Computed values

crystal	space group	case	method	distance from the In atom to its nearest neighbour, As (charge 0) [Å]	displacement of the In atom from the lattice site (charge 0) [Å]
AlGa₇As₈	#216	In_Ga, an ordered alloy, on the 24g site with 4 As neighbours at a mean 2.46 Å	hybrid DFT (HSE06)	2.58	0.02